Computed values

Nb2N (diniobium nitride) (No. 162), vacancy-mediated Mo diffusion, replacing niobium, with a niobium-site vacancy as its partner
functional: HSE06 on r2SCAN geometries
remark: not checked against measurements; a lower path may be missing; a hybrid on so coarse a k-mesh is unreliable in a metal; activation energies built on it missed their lab check
barrier to migration parallel to the (001) plane: 3.29 eV
energy of the highest solute–vacancy exchange transition state above the lowest-energy solute–vacancy pair: 3.29 eV